Task: estimate the r²SCAN+rVV10 result for the reaction [C4H9S]* + Ru(tmm)(CO)3 → [C4H9S]Ru(tmm)(CO)2* + CO (Ru(tmm)(CO)3 = tricarbonyl(trimethylenemethane)ruthenium) at a full inhibitor layer of diethyl sulfide (bound by Et2S → C4H9S* + ½ H2; 2.7 per nm²) on bare Cu(111) (1.48 nm² cell) (remark: not checked against measurements).
Answer: reaction energy with the products still adsorbed, referenced to the separated reactants 0.74 eV

Q: What does DD-RSH-CAM give for antimony at the selenium position (Sb_{Se}) in GeAsSe (space group Pnna, no. 52) (remark: this method missed its lab check)?
A: The charge-state transition level (+1/0) referenced to the VBM is 0.79 eV, the donor ionization energy (+1/0) is 1.69 eV, the acceptor ionization energy (0/-1) is 1.48 eV and the charge-state transition level (0/-1) under the CBM is 1.00 eV.

Q: What does CCSD(T)//ωB97X-D3(BJ) give for the reaction YH3(g) → YH2(g) + H(g) (remark: not checked against measurements)?
A: The bond cleavage energy at 0 K is 3.09 eV.

Task: estimate the transition-state theory on HSE06-D3(BJ)//r²SCAN+rVV10 result for the reaction Ru(C6H6)(chd) → Ru(C6H6)* + chd (Ru(C6H6)(chd) = (benzene)(1,3-cyclohexadiene)ruthenium) on a-Si3N4 slab terminated by NH2 (4.3 nm⁻²) and NH (4.3 nm⁻²) (lateral cell area 1.16 nm², under 10 Pa of gas) (remark: r2SCAN+rVV10 missed its lab check on sticking probabilities; a lower path may exist; an upper limit; from a constrained structure, not a true saddle; its edge-sharing tetrahedra may be unusually reactive; one patch of a glass that a learned potential made; the slab has a lower form; with estimated vibrations).
Answer: log10(net TOF / s⁻¹) at 150 °C, without competing reactions -21.1, log10(net TOF / s⁻¹) at 250 °C, without competing reactions -17.2, log10(net TOF / s⁻¹) at 350 °C, without competing reactions -14.5 and log10(net TOF / s⁻¹) at 450 °C, without competing reactions -12.6

Task: estimate the optB88-vdW//rev-vdW-DF2 result for the reaction Me-amd* → CH3NC(CH3)NCH2* + H* on Ru(0001) (Me-amd: N,N'-dimethylacetamidinate) (remark: not checked against measurements).
Answer: ΔE_r (each adsorbed species calculated separately) -0.33 eV

Task: estimate the LAK on r²SCAN+rVV10 geometries result for Ta-substituted 2H-MoSe2 (P63/mmc, 3.12% of Mo replaced, N_Ta = 5.0×10²⁰ cm⁻³) (layered bulk, periodic dopants (q = 0), undoped r2SCAN+rVV10 cell, w/o SOC) (remark: not checked against measurements).
Answer: E_VBM − E_F (pristine host, rigid bands, equal hole concentration) 0.244 eV and DOS(E_F) of the pristine host under equivalent rigid-band hole doping 3.2e+21 per eV per cm³

Q: What does optB88-vdW//rev-vdW-DF2 give for CH3C(CH2)NCHC on Ni-terminated delta-Ni2Si(100) (axes b < a < c) (remark: the same calculation in rev-vdW-DF2 missed its lab check; the surface itself rearranges)?
A: The formation energy (gas-phase references: CH4, NH3, H2) is 5.51 eV.

Task: estimate the r²SCAN+rVV10 result for a free-standing (11-20) film of 10 cation layers cut from wurtzite (P63mc) GaN (bare) (remark: this method missed its lab check).
Answer: cation interlayer relaxation Δd_1,2 vs. bulk (counted from the surface inward, top and bottom averaged) -16.0 %, cation interlayer relaxation Δd_2,3 vs. bulk (counted from the surface inward, top and bottom averaged) 4.1 %, cation interlayer relaxation Δd_3,4 vs. bulk (counted from the surface inward, top and bottom averaged) -1.2 %, cation interlayer relaxation Δd_4,5 vs. bulk (counted from the surface inward, top and bottom averaged) 0.3 % and cation interlayer relaxation Δd_5,6 vs. bulk (counted from the surface inward, top and bottom averaged) -0.3 %

Q: What does ωB97M-V//ωB97X-D3(BJ) give for gaseous PdOCl (name: chlorooxopalladium) (remark: not checked against measurements)?
A: The vertical electron affinity EA_v is 3.22 eV, the EA_adiab is 3.30 eV and the E(neutral) − E(anion) at the anion's equilibrium geometry is 3.36 eV.

Task: estimate the RPA+rSE@PBEsol//r²SCAN+rVV10 result for SiCl4 on the bare (110) surface of rutile TiO2 (intact molecule, surface coverage 0.87 nm^-2) (remark: not checked against measurements; depends on the slab's thickness; at best metastable, as a reacted form is lower in r2SCAN+rVV10).
Answer: E_ads (negative for stable adsorption) -0.79 eV

Task: estimate the PBEsol on HSE06 geometries result for Al on Hf's site next to F on O's site in monoclinic HfO2 (space group P21/c) (charge +1, spin 1/2, on the O site with 3 Hf at a mean 2.08 Å, about C1 symmetry, nucleus: O with 3 Hf at 2.05 to 2.15 Å, 2.67 Å from the atom with the most spin) (remark: a lower, rearranged state exists).
Answer: isotropic ¹⁷O HFCC -7.47 MHz, anisotropic part b of the ¹⁷O hyperfine interaction (A∥ = a_iso + 2b) -16.0 MHz and Voronoi spin population of the atom 0.103 electrons

Task: estimate the HSE06 on r²SCAN geometries result for amorphous In-Ga-Zn-O (In:Ga:Zn = 2:2:1) (no defects introduced) (remark: such values missed their lab check; a learned potential made the glass).
Answer: site-averaged absolute NQCC (C_Q) of O-17, mean across 8 quenched structures 4.13 MHz, mean absolute ¹⁷O quadrupolar coupling constant C_Q (minimum of 8 quenched samples) 3.85 MHz, ¹⁷O ⟨abs(C_Q)⟩ (max over 8 quenched cells) 4.30 MHz, scatter (1σ) of the mean size of the quadrupole coupling C_Q of ¹⁷O (over 8 quenched samples) 0.16 MHz, mean size of the quadrupole coupling C_Q of ⁶⁷Zn (mean over 8 quenched samples) 20.9 MHz and mean size of the quadrupole coupling C_Q of ⁶⁷Zn (lowest of 8 quenched samples) 17.6 MHz

Q: What does optB88-vdW//rev-vdW-DF2 give for Al(C2H5)2(a) → Al(C2H5)(a) + C2H5(a), RhAl(110), Al/Rh termination (remark: the same calculation in rev-vdW-DF2 missed its lab check)?
A: The activation energy from the adsorbed reactant is 0.16 eV.

Q: What does RPBE give for Ge (space group Fd-3m, no. 227) (tensile axis ∥ [211], all other σ_ij = 0) (remark: not checked against measurements)?
A: The nominal tensile strain at the stress maximum is 20 %.

Task: estimate the PBE0-D3(BJ)/SMD//B3LYP-D4 result for breaking of the Si–O bond in the SiO2 model compound SiF3-OSiH3 by the HO2⁻ ion (its O–O bond remaining unbroken) under aqueous conditions (3 added explicit waters, c(etchant) = 1 mol/L, along the associative path) (remark: this method missed its lab check; no saddle was found, so a constrained structure stands in for it; in ωB97M-V/SMD it lies below a neighboring minimum, so is no barrier from that side).
Answer: Gibbs free energy of the first transition state (Si-O bond formation) relative to the separated reactants at 25 °C 21.2 kJ/mol

Task: estimate the HSE06-D3(BJ)//r²SCAN+rVV10 result for the reaction O-[C3H9Si]* + Mo(NtBu)2(NMe2)2 → O-Mo(NtBu)2(NMe2)* + [C3H9Si]NMe2 (Mo(NtBu)2(NMe2)2 = bis(tert-butylimido)bis(dimethylamido)molybdenum) at a full inhibitor layer of (dimethylamino)trimethylsilane (bound by SiMe3(NMe2) + H* → SiC3H9* + C2H7N; 2.7 per nm²), less one molecule per cell, on amorphous Al2O3 with 7.2 OH/nm² (1.11 nm² periodic slab model) (remark: not checked against measurements; one patch of a glass that a learned potential made; the slab has a lower form).
Answer: transition-state energy relative to the separated reactants 0.55 eV, reaction energy with the products still adsorbed, referenced to the separated reactants 0.10 eV and ΔE_r for non-interacting reactants going to non-interacting products -0.12 eV

Q: What does harmonic transition-state theory on rev-vdW-DF2 give for the elementary step Al(CH3)3Cl* + * → Al(CH3)3* + Cl* on Rh(111) (remark: this method missed its lab check on barriers; a pose with a barely broken bond is lower; an earlier saddle may be higher; the saddle is mainly another motion than the bond's breaking; further bonds break past the saddle)?
A: The log10(k_1/s⁻¹), forward step, T = 200 °C is 9.4, the log10(k_1/s⁻¹), forward step, T = 300 °C is 10.0 and the log10(k_1/s⁻¹), forward step, T = 400 °C is 10.4.

Q: What does DFT (PBEsol) give for BaAg2As2 (space group I4/mmm, no. 139) (r²SCAN geometry)?
A: The v_F (Fermi-surface average) is 4.70 ×10⁵ m/s.

Q: What does HSE06+rVV10 on r²SCAN+rVV10 geometries give for 1T-HfSe2 monolayer, free-standing, with one top-side Se point vacancy and one Ag atom (remark: not checked against measurements)?
A: The activation energy for passing through the sheet from above, starting from the landing site is 2.49 eV and the bottom-to-top penetration barrier (E_b) from the as-landed adsorbed state is 0.49 eV.

Q: What does r²SCAN+rVV10//rev-vdW-DF2 give for CH3O* on Pt(111) (periodic surface cell of 1.29 square nanometres)?
A: The average formation energy ΔE_form per adsorbed species at 9.3 adsorbates/nm², with gaseous CH4, H2O and H2 as references is 1.77 eV, the average formation energy ΔE_form per adsorbed species at 10.1 adsorbates/nm², with gaseous CH4, H2O and H2 as references is 1.89 eV and the average formation energy ΔE_form per adsorbed species at 10.9 adsorbates/nm², with gaseous CH4, H2O and H2 as references is 2.05 eV.

Q: What does ωB97M-V//ωB97X-D3(BJ) give for gaseous TaCl2Br (name: bromodichlorotantalum) (remark: not checked against measurements)?
A: The E(neutral) − E(anion) at the anion's equilibrium geometry is 1.82 eV.

Q: What does HSE06 on r²SCAN geometries give for an In atom (bonded to 5 O; to 6 O without the defect; 2.65 Å from the defect) at an O vacancy (charge +2; the missing O was bonded to 3 In and 1 Zn; nearest metals In at 2.4 Å, In at 2.6 Å, Zn at 2.8 Å, In at 3.2 Å and Zn at 3.3 Å) in low-density non-crystalline InGaZnO4 (mass density 5.24 g/cm³) (remark: such values missed their lab check, which had only other elements; a learned potential made the glass; includes a lasting rearrangement of the glass)?
A: The ¹¹⁵In NMR quadrupolar coupling parameter C_Q is 350 MHz.

Q: What does HISS give for nitrogen incorporated in place of oxygen in an amorphous oxide of In, Ga and Zn in the atomic ratio 3:1:2 (O site with original O–In bond lengths of 2.10, 2.18, 2.21 and 2.27 Å, E_F at the CBM, referenced to ½N2 and ½O2) (remark: a learned potential made the glass; not checked against measurements, and a related check on crystals missed; one site in one model)?
A: The E_form, charge state -1 is 3.74 eV.

Q: What does HSE06-D3(BJ)//r²SCAN+rVV10 give for the reaction NH3(g) → NH2* + H* (dissociative adsorption; NH2 goes to the Al rest atom and H to the Al adatom) at an adatom and the nearest rest atom (bare Al and bare Al) on clean AlN(0001)-2×2 with Al adatoms (1.00 nm² cell) (remark: r2SCAN+rVV10 missed its lab check on barriers)?
A: The activation energy from the adsorbed state is 1.04 eV, the transition-state energy relative to the separated reactants is -1.15 eV and the energy barrier in the reverse direction is 0.94 eV.

Task: estimate the r2SCAN meta-GGA result for an O atom (bonded to 4 In; 2.79 Å from the defect) at interstitial H (charge -1; as H on metal; nearest metals In at 1.9 Å, In at 2.2 Å, In at 2.6 Å, In at 3.2 Å and In at 3.3 Å) in amorphous In-Ga-Zn-O (In:Ga:Zn = 10:1:1) (remark: not checked against measurements; a learned potential made the glass; usually not the lowest form at this charge; without the cell's charged background, about 0.2 eV higher per unit of positive charge; with the core hole its sign may differ).
Answer: initial-state contribution to the O 1s binding energy shift from the average over O atoms in the defect-free film -0.23 eV and defect-induced initial-state shift in the O 1s binding energy of the same atom 0.04 eV

Task: estimate the r²SCAN+rVV10 result for tetragonal (P42/nmc) HfO2 with Ca on 3.12% of the cation sites and compensating vacancies on 1.56% of the O sites (clamped to the polar phase's (111) plane at +1% biaxial strain, in its own lowest orientation, one quasi-random Hf31CaO63 cell) (remark: the tetragonal cell is distorted, and is tetragonal only on average).
Answer: effective coordination number of Ca 6.8, average bond distance of Ca to its bonded neighbors 2.323 angstrom, effective coordination number of Hf 6.5, average bond distance of Hf to its bonded neighbors 2.128 angstrom, effective coordination number of O 3.4 and average bond distance of O to its bonded neighbors 2.133 angstrom

Task: estimate the scalar-relativistic r²SCAN result for an isolated neutral H–Zn atom pair (lab energies for Zn on stationary H, classical scattering off the repulsive wall of the lowest electronic state found) (remark: not checked against measurements).
Answer: nuclear stopping power per unit atomic number density at 6586 eV 150 eV Å², nuclear stopping power per unit atomic number density at 19758 eV 206 eV Å², nuclear stopping power per unit atomic number density at 65861 eV 251 eV Å² and nuclear stopping power per unit atomic number density at 197583 eV 231 eV Å²

Q: What does r²SCAN+rVV10 give for aluminum-doped tetragonal HfO2 (P42/nmc), 6.25% of cation sites, with O vacancies on 1.56% (compensating) plus 3.12% (uncompensated) of O sites (fully relaxed, single Hf30Al2O61 SQS) (remark: the tetragonal cell is distorted, and is tetragonal only on average)?
A: The cell volume per cation is 32.64 Å^3.

Q: What does harmonic transition-state theory on r²SCAN+rVV10//rev-vdW-DF2 give for the elementary step Mo(N(CH3)2)(ads) → Mo(ads) + N(CH3)2(ads) on the Mo(321) surface (remark: the same calculation in rev-vdW-DF2 missed its lab check on barriers)?
A: The log10(k_1/s⁻¹), forward step, T = 200 °C is 9.0, the log10(k_1/s⁻¹), forward step, T = 300 °C is 9.7, the log10(k_1/s⁻¹), forward step, T = 400 °C is 10.1 and the log10 of the site-normalized backward rate constant in s⁻¹ at unit coverages, 300 °C is 6.6.

Q: What does ωB97M-V//ωB97X-D3(BJ) give for the protolysis reaction TiF4(g) + (CH3)2NNH2(g) → Ti(CH3N(CH3)NH)F3(g) + HF(g)?
A: The Eckart transmission coefficient for the highest-energy transition state at 100 °C is 1, the Eckart transmission coefficient for the highest-energy transition state at 200 °C is 1, the Eckart transmission coefficient for the highest-energy transition state at 300 °C is 1 and the Eckart transmission coefficient for the highest-energy transition state at 400 °C is 1.

Q: What does B2GP-PLYP-D3(BJ)//ωB97X-D3(BJ) give for dissociative electron ionisation of an isolated SnBrI molecule giving neutral SnI, Br⁺ and 2 outgoing electrons (remark: not checked against measurements)?
A: The thermodynamic threshold (T = 0 K) is 14.97 eV.

Q: What does r²SCAN ΔSCF give for a Zn atom (with a share of the trapped electrons; neighbours O at 1.98, 2.06 and 2.07 Å; nearest metal Zn at 2.61 Å; 1.7 Å from the defect) at an O vacancy (charge 0; the missing O was bonded to 1 In and 3 Zn; nearest metals Zn at 1.7 Å, Zn at 1.8 Å, In at 2.0 Å, Zn at 2.4 Å and In at 3.3 Å) in amorphous In-Zn oxide (In:Zn = 1:3) (remark: not checked against measurements; a learned potential made the glass)?
A: The Zn 2p core-level shift (CLS) from the mean Zn binding energy in the pristine film is 0.19 eV.